Computed values

tetragonal Fe2Zn5 (space group P4/mbm, tetragonal) / r2SCAN / mean Bader basin volume (Fe) 12.7 Å³ / mean Bader basin volume (Zn) 14.3 Å³
rhombohedral Bi25FeO39 (space group R3, rhombohedral) / r2SCAN+U / electrons per atom (filled shells, Bi 6s) 1.7 / band centre from the valence band top (filled shells, Bi 6s) -8.28 eV / electrons per atom (filled shells, Bi 6p) 1.4 / band centre from the valence band top (filled shells, Bi 6p) -3.44 eV / electrons per atom (filled shells, Fe 3d) 5.7 / band centre from the valence band top (filled shells, Fe 3d) -4.81 eV
triclinic BaYMnSe4 (space group P-1, triclinic) / r2SCAN / Neel temperature 109 K / mean field temperature 242 K / Curie Weiss temperature -285 K
hexagonal Sc3IrCu2Al3 (space group P-62m, hexagonal) / r2SCAN / mean Bader charge (Sc) 1.55 e / mean Bader charge (Ir) -4.28 e / mean Bader charge (Cu) -2.10 e / mean Bader charge (Al) 1.28 e